1. 6-atom cluster of ruthenium on an α-cristobalite SiO2(101) slab terminated with 4.9 single silanols nm⁻², putative global minimum, unreacted with the surface: r2SCAN+rVV10 (remark: this method missed its lab check; may include a change of the surface itself; rests on an intact structure that is metastable against reacting with the surface; the program warned about an electronic state) energy to detach one atom as an isolated adatom 4.24 eV
2. H2O(ads) → OH(ads) + H(ads) on the Co(0001) surface: harmonic transition-state theory on r2SCAN+rVV10//rev-vdW-DF2 (remark: the same calculation in rev-vdW-DF2 missed its lab check on barriers) log10 of the forward rate constant in s⁻¹ (200 °C) 5.1, log10 of the forward rate constant in s⁻¹ (300 °C) 6.3, log10 of the forward rate constant in s⁻¹ (400 °C) 7.2, log10 of the backward rate constant in s⁻¹ (300 °C, per site at unit coverages) -1.5, log10 of the reaction probability per collision from the gas (300 °C) -4.1
3. interstitial Mo in amorphous Zr2Al2O7, total charge +1, E_F halfway between the band edges, sample mean over cells with the metal at each cell's lowest-energy site: r2SCAN+rVV10 on r2SCAN geometries (remark: not checked against measurements; a learned potential made the glass) solution energy (against bulk Mo) 2.27 eV, solution energy (against a free Mo atom) -3.71 eV
4. substitutionally doped 2H-MoTe2 (P63/mmc, Ta on Mo, site fraction 12.5%, N_Ta = 1.6×10²¹ cm⁻³), layered bulk, neutral dopants in a periodic supercell, undoped r2SCAN+rVV10 lattice parameters, without SOC: TASK on r2SCAN+rVV10 geometries (remark: the same calculation in HSE06 missed its lab check) calculated change in the band gap (undoped host with as many holes in jellium) 0.007 eV
5. bare Au(111), ordered monolayer of the thiol C11H25NS (R-SH → RS* + ½ H2, R = 11-aminoundecyl), 5.49 molecules per nm², 2 per cell: rev-vdW-DF2 (remark: this kind of calculation missed its lab check; without the metal adatoms that real thiolates bind; such tilts were far too large; without the herringbone reconstruction) mean tilt of the tails from the surface normal 26 degrees
6. perovskite-type SrTiO3 in which barium replaces 3 of the strontium atoms in 4 formula units, configuration: lowest-energy found, stress: none, space group: Pm, axes: pseudocubic (a ≤ b ≤ c): r2SCAN+rVV10 (remark: not checked against measurements; a lower form of the perovskite cell exists) lattice constant a 3.972 Å, lattice constant b 3.981 Å, lattice constant c 3.981 Å, volume per formula unit 62.95 Å³, mean bond angle at the anions that join octahedra 173.0 degrees, largest deviation of a cell angle from 90° 0.1 degrees
7. amorphous InGaZnO4 (a-InGaZnO4), O atom (bonded to 1 In, 1 Ga and 1 Zn; 3.51 Å from the defect) at an O vacancy (charge 0; the missing O was bonded to 1 In and 3 Zn; nearest metals In at 1.5 Å, Zn at 2.0 Å, Zn at 2.1 Å, Zn at 2.2 Å and Ga at 3.9 Å): HSE06 on r2SCAN geometries (remark: such values missed their lab check; a learned potential made the glass) quadrupole coupling C_Q of ¹⁷O 6.11 MHz
8. H_i defect in amorphous In-Ga-Zn oxide, cation ratio In:Ga:Zn = 3:1:2, N = 168 atoms, sample 7: HISS + transition-state theory with r2SCAN prefactors (remark: a learned potential made the glass; the activation energy is too high, to judge by measurements) activation energy of the defect's diffusivity (charge +1, 100 to 400 °C) 1.45 eV, log10 of the diffusivity's Arrhenius prefactor in cm²/s (charge +1, 100 to 400 °C) -0.6
9. gaseous CoEt(CO)3⁻, doublet, rearranged, anion of: tricarbonyl(ethyl)cobalt: ωB97X-D3(BJ) shortest Co-C distance 1.775 Å
10. thermal ALD of TiSi2 on Si-terminated C49-TiSi2(021) (axes a < c < b) from Ti(N(CH3)2)4, then Si2H6, doses: 10 Pa for 2 s then 100 Pa for 10 s, with 5 s purges: a mean-field microkinetic model on RPBE//rev-vdW-DF2 (worse than guessing on published processes) (remark: this model missed its lab check; the model has no sink for the precursor's carbon, so any that stays limits growth; no growth of TiSi2; that may be false, as this functional puts deposition too far uphill) net Si growth per cycle (100 °C) 0.00 atoms/nm², net Ti growth per cycle (100 °C) 0.00 atoms/nm², net Si growth per cycle (200 °C) 0.00 atoms/nm², net Ti growth per cycle (200 °C) 0.00 atoms/nm²
11. bare TiN(100), tricarbonyl(trimethylenemethane)ruthenium adsorbed on a full inhibitor layer of methanethiol (bound by MeSH → CH3S* + ½ H2; 6.2 per nm²), 1.78 nm² cell: optB88-vdW//r2SCAN+rVV10 (remark: not checked against measurements) molecular adsorption energy (negative if bound) -0.57 eV
12. layered hexagonal phase of Al0.83Sc0.17N with a gallium cation fraction of 8.33%, constrained to stay flat, 0 GPa, Al36Sc8Ga4N48 quasirandom supercell, single configuration: r2SCAN+rVV10 effective coordination number of N 4.6, mean bond length of N 1.982 Å